We ran ωB97X-D3(BJ) on gaseous PCl2(OtBu)⁻ (doublet, anion of: (tert-butoxy)dichlorophosphine) and found that its q<sub>Hirshfeld</sub>(P) is 0.15 e, its minimum Hirshfeld charge on a single Cl atom is -0.46 e, its Hirshfeld charge of the most positive chlorine atom is -0.45 e, its Hirshfeld partial charge of the tert-butoxo ligand is -0.24 e, its Hirshfeld atomic spin population of phosphorus is 0.75 and its unpaired spin population on each chlorine from Hirshfeld analysis is 0.06. When gaseous PHBr⁺ (singlet, cation of: bromohydridophosphorus) is calculated with ωB97X-D3(BJ), the q<sub>Hirshfeld</sub>(P) is 0.59 e, the q<sub>Hirshfeld</sub>(H) is 0.07 e and the q<sub>Hirshfeld</sub>(Br) is 0.34 e.